{"formula": "Cs₈CrAs₁₄O₄", "sg": "C2", "xc": "r²SCAN+rVV10", "average volume per atom [Å3/atom]": 33.1}